At the r²SCAN with a full core hole level, an O atom (neighbours Ga at 1.86 Å (which has 4 O), Ga at 1.90 Å (4 O), Ga at 2.03 Å (5 O); 2.52 Å from the defect) at an O vacancy (charge +2; the missing O was bonded to 1 In and 2 Ga; nearest metals Ga at 2.6 Å, In at 2.6 Å, Ga at 2.8 Å, Ga at 3.0 Å and Ga at 3.2 Å) in amorphous 1:4:1 indium-gallium-zinc oxide (broadened by 1 eV, energy scale aligned to the experimental peak of ZnO) (remark: not checked against measurements; a learned potential made the glass) shows a peak absorption cross section at the oxygen K edge (1st peak out of 2) of 1.13 Mb and an oxygen K-edge photoabsorption cross section at peak 2 of 2 of 0.83 Mb.
At the HSE06 on r²SCAN geometries level, an In atom (bonded to 5 O; to 6 O without the defect; 2.43 Å from the defect) at interstitial H (charge -1; as a hydroxyl; nearest metals Ga at 2.3 Å, In at 2.4 Å, Ga at 2.6 Å, In at 2.6 Å and In at 3.4 Å) in amorphous In-Ga-O with In:Ga = 3:1 (remark: such values missed their lab check, which had only other elements; a learned potential made the glass; it may ionize in a larger cell; metals trap two of the electrons, and in HSE06 such forms are almost never as stable as charge +1) shows a ¹¹⁵In nuclear quadrupole coupling constant (C_Q) of 328 MHz.
According to r²SCAN+rVV10, the reaction OH* + EtOH → OEt* + H2O (surface group's replacement) on β-phase Ga2O3(010) surface after hydroxylation, with areal densities of 5.8 nm⁻² for terminal OH and 5.8 nm⁻² for bridging OH (1.37 nm² supercell) has a Ga–O distance for the bond formed in the reaction, in the product of 1.86 Å.
According to r²SCAN, amorphous indium gallium zinc oxide (In:Ga:Zn = 10:1:1 in atomic ratio) with interstitial oxygen (site hosting a peroxo group at defect charge 0, one O having In and Ga neighbors at 2.12 and 2.15 Å respectively, its partner two In at 2.17 and 2.18 Å) (remark: a learned potential made the glass; not checked against measurements, and a related check on crystals missed; one site in one model; includes a lasting rearrangement of the glass) has a trap level Et − Ev (0/-2) of 0.40 eV.
According to LAK on r²SCAN geometries, Zr_Zn-doped Zn2SnO4 (P4122) at 6.25% site fraction, 1.5×10²¹ Zr/cm³ (periodic neutral impurity centers of point group 2, first coordination shell of 6 O, pristine r2SCAN lattice vectors, non-SOC calculation) (remark: the same calculation in HSE06 missed its lab check; another form is close in energy, and other methods may prefer it) has a Drude effective mass in the c direction of the dopant-free host with the same number of electrons in rigid bands of 0.566 mₑ and an optical effective mass normal to c of the undoped host at the same electron density in the rigid-band approximation of 0.579 mₑ.
At the r²SCAN ΔSCF on r²SCAN+rVV10 geometries level, a surface O atom (bonded to 2 H and Hf; donating an H bond to O; 0.2 Å below the adsorbate-free surface's top heavy atom) beside intact adsorbed MoO2Cl2 on hydroxylated monoclinic HfO2(-111), with 2.3 terminal OH, 2.3 bridging OH and 2.3 H2O per nm² (coverage 0.76 per nm²) (remark: its lab check passed, but had no case like this; a bond of the surface opens) shows an EB(O 1s) (adsorbate-free surface E_vac = 0, calibrated to one experimental line) of 538.44 eV, an O 1s relative binding energy (substrate line set to zero) of 3.70 eV, an O 1s XPS shift due to initial-state effects, measured from the substrate's own peak of 1.92 eV and a core-hole screening contribution to the O 1s BE shift relative to the substrate signal of 1.78 eV.
According to harmonic transition-state theory on r²SCAN+rVV10//rev-vdW-DF2, the reaction of adsorbed TiF4 with adsorbed SiI3 to adsorbed TiF3 and adsorbed SiFI3 on Si/Ti-terminated C54-TiSi2(131) (axes a < b < c) (remark: the same calculation in rev-vdW-DF2 missed its lab check on barriers; an adsorbate has partly split; close to its periodic image, so may depend on the cell's size; only an estimate, as no saddle converged) has a log10 of the site-normalized backward rate constant in s⁻¹ at unit coverages, 300 °C of -0.4.
According to r²SCAN+rVV10, the band of the Si-N stretch of NH bonded to Ru and Si (one mode per cell) at the reacting site after the step N-H* + RuCp2 → N-Ru(C5H5)* + CpH on β-Si3N4(0001) with NH2 and NH coverages of 6.0 and 6.0 nm⁻² (1.5 nm² surface cell) (remark: the product may have lower forms) has a mean bond length ⟨r⟩ of the stretching bonds of 1.703 Å, a Cartesian IFC between the bonded atoms in the bond direction of 21.8 eV/Å² and a contribution of the assigned motion to the band of 61 %.
According to ωB97M-V//ωB97X-D3(BJ), the reactant complex of the gas-phase abstraction Sc(acac)3 + CH3 → Sc(CH3C(O)CHC(CH2)O)(acac)2 + CH4 (doublet; acac: acetylacetonate) (remark: not checked against measurements) has a ΔH_298 with respect to the isolated reactants of -8.6 kJ mol⁻¹.
According to LAK on r²SCAN geometries, Ta-doped MgZnO2 (Pmc2₁), 6.25% Ta_Zn, 1.3×10²¹ cm⁻³ (ordered (non-random) alloy, ordered array of neutral dopants, undoped-host r2SCAN cell, site point group Cs, SOC off) (remark: not checked against measurements; another form is close in energy, and other methods may prefer it; its carriers are neither clearly free nor bound) has a computed in-gap impurity band centroid above the valence band edge of 2.56 eV, a computed lower edge of the in-gap impurity band relative to the VBM of 2.23 eV, a computed upper edge of the dopant-induced band in the gap with respect to the valence-band maximum of 2.63 eV, an electron occupancy of the impurity band in the bandgap of 100 %, a proportion of the impurity-induced gap states residing on tantalum of 4 % and a percentage of the dopant-induced band in the gap residing on the atoms next to tantalum of 2 %.
According to harmonic transition-state theory on optB88-vdW//rev-vdW-DF2, the dissociation of adsorbed SiH3SiH2SiH2 into adsorbed SiH3SiH2 and SiH2 on Ni/Si-terminated NiSi(010) (lattice parameters b < a < c) (remark: the same calculation in rev-vdW-DF2 missed its lab check on barriers; the barrier may be far too high, as the path may not begin at the reactant's lowest pose) has a log10 of the site-normalized backward rate constant in s⁻¹ at unit coverages, 300 °C of 1.9.
According to r²SCAN+rVV10, the reaction O-SiH2(NMe2)* + H2O → O-SiH2(OH)* + HNMe2 (co-reactant's ligand exchange; following O-H* + SiH2(NMe2)2 → O-SiH2(NMe2)* + HNMe2; the grafted Si is bonded to one O of the surface) on α-cristobalite SiO2(101) with 4.9 single silanols per nm² (1.63 nm² cell) has a vacuum-referenced highest occupied level of the unreacted slab of -6.42 eV, a pre-reaction slab LUMO (vs. vacuum) of -1.11 eV and an out-of-plane dipole moment change per cell from the starting surface to the transition state (outward positive) of 0.20 e Å.